the (110) zinc-blende SnC surface (d_slab = 8.9 Å, hydrogen termination) was studied in r²SCAN, where its conduction band minimum below the vacuum level equals 2.59 eV. Within PBE+D3(BJ), a nanosheet of NbMoSe₄ (space group Cm, #8) (number of layers: 1) is found to have a mean distance to the closest neighbouring atom of 2.554 angstrom, a thickness excluding van der Waals radii of 3.384 angstrom, a cell parameter a of 3.364 angstrom and a cell parameter along the b axis of 5.830 angstrom. Within LDA, cubic GaSb is found to have a volume of 27.6 Å^3/atom. Within PBE, the (100) HfGeO₄ surface (space group Cmmm, #65) (9.9 Å thick layer) is found to have a mean distance to the closest neighbouring atom of 1.922 angstrom, an extent of the slab's atomic coordinates along the surface normal of 9.200 angstrom and a shortest interatomic distance of 1.816 angstrom. Within r²SCAN, the (112̄0) AgCu₂Sn surface (space group P6̄m2, #187) (8.1 Å thick layer) is found to have a calculated E_gap of 0.00 eV. The (100) surface of Sn2Ge3 (space group C2/m) (12.5 Å film, hydrogen-capped) was studied in PBE, where its conduction band minimum below the vacuum level equals 4.29 eV. Within PBEsol, Ti₄C₃N (space group Pm3̄m, #221) is found to have a mean density of states in a window of roughly ±0.4 eV centred on E_F of 0.240 states/eV per atom. Within PBE, TiNb3C2N2 (space group P-6m2) is found to have a mean density of states in a window of roughly ±0.2 eV centred on E_F of 0.434 states/eV per atom, a VRH shear modulus G of 123.7 GPa, an isotropic Young's modulus in the Voigt–Reuss–Hill (VRH) scheme of 324.9 GPa, a C11 of 535.9 GPa, a C12 of 172.7 GPa and a C13 of 152.0 GPa.